| Formula | Space group | Method | Energy lowering from the most stable collinear to a non-collinear spin structure [meV per magnetic atom] | Energy lowering due to spin noncollinearity with the structure frozen [meV per magnetic atom] | Energy lowering from the most stable planar or collinear to a non-coplanar spin structure [meV per magnetic atom] | Stabilisation energy of the lowest-energy order found (collinear or non-collinear) with respect to the candidate's own magnetic order [meV per magnetic atom] | Resultant moment per magnetic site with spin orientations relaxed [μ_B] | net magnetization μ₀M with unconstrained spin directions [T] |
|---|---|---|---|---|---|---|---|---|
| low-temperature phase MnBi | P63/mmc | r2SCAN | 0.0 | 0.0 | 0.0 | 0.0 | 3.95 | 0.95 |